Within TASK, near-interfacial V_O defect with one N atom added, a-SiO$_2$ on a-InGaZnO$_4$ (d$_{int}$ = 3.3 Å (in a-InGaZnO$_4$, from interface #1)) (remark: one site in one model; includes a wider rearrangement of the stack; its depth differs with its charge; the same calculation in HSE06 missed its lab check) is found to have a (+1/-1) charge transition level above the VBM of amorphous InGaZnO$_4$ of 1.10 eV.
an O vacancy near the interface of amorphous Al2O3 on amorphous InGaZnO4 (4.3 Å into the amorphous Al2O3 from interface 1, at a site bonded to 4 Al) was studied in hybrid DFT (HSE06) (remark: one site in one model; one charge is only metastable; includes a wider rearrangement of the stack; a lower structure may be missing; this method missed its lab check), where its (+2/+1) charge transition level above the VBM of amorphous InGaZnO$_4$ equals 4.01 eV, its trap depth below the conduction band of amorphous InGaZnO$_4$, +2/+1 transition equals -1.38 eV, its (+2/+1) charge transition level above the VBM of amorphous Al$_2$O$_3$ equals 3.77 eV, its trap depth below the conduction band of amorphous Al$_2$O$_3$, +2/+1 transition equals 1.67 eV, its (+2/0) charge transition level above the VBM of amorphous InGaZnO$_4$ equals 4.01 eV and its trap depth below the conduction band of amorphous InGaZnO$_4$, +2/0 transition equals -1.38 eV.